formula	space group	theory	e-ph coupling parameter for 0.1 doped holes per atom using the r²SCAN functional	ω_log (r2SCAN, 0.1 holes/atom) [meV]	anisotropic Tc at a doping of 0.1 holes per atom (r2SCAN) [K]	r2SCAN Tc for p-type doping of 0.1 holes per atom [K]	lab value
BeGeAs2	I-42d	DFT (r2SCAN)	0.39	25.0	0.8	0.9	-
Ag2HgGeTeSe3	Cm	DFT (r2SCAN)	0.38	5.1	0.2	0.1	-
AgMg2InTe4	I-42m	DFT (r2SCAN)	0.56	4.1	0.7	0.7	-
ordered CuGa0.5Al0.5Se2	I-4	DFT (r2SCAN)	0.23	11.7	0.0	0.0	-
ordered Ga0.5Al0.5Sb	R3m	DFT (r2SCAN)	0.33	13.6	0.1	0.1	-
BaCaMgP2	Cmc21	DFT (r2SCAN)	0.22	16.9	0.0	0.0	-
cubic AlAs	-	DFT (r2SCAN)	0.41	17.6	0.7	0.7	-
chalcopyrite CuGaTe2	I-42d	DFT (r2SCAN)	0.19	9.7	0.0	0.0	-
ordered BeGe0.5Si0.5P2	I-4	DFT (r2SCAN)	0.44	33.2	2.2	2.2	-
chalcopyrite CdSiAs2	-	DFT (r2SCAN)	0.55	11.7	2.3	2.0	-
Y5ScN6	C2/m	DFT (r2SCAN)	0.27	34.0	0.2	0.0	-
Sc2GeTe4	C2/m	DFT (r2SCAN)	0.53	8.5	1.4	1.3	-
ordered Mg0.25Zn0.75S	I-42m	DFT (r2SCAN)	0.24	14.8	0.0	0.0	-
rock-salt PbTe	Fm-3m	DFT (r2SCAN)	0.62	6.7	2.1	1.8	PbTe (Fm-3m): superconducting temperature 1.4 K (Tl-doped, maximum, p-type)
NaAlP2S6	Fdd2	DFT (r2SCAN)	0.57	16.3	3.1	3.0	-
3C-SiC	F-43m	DFT (r2SCAN)	0.38	58.7	1.7	1.7	SiC (3C, F-43m): superconducting temperature 1.4 K (heavily boron-doped bulk, effective B concentration above 1e21 cm-3, approximate)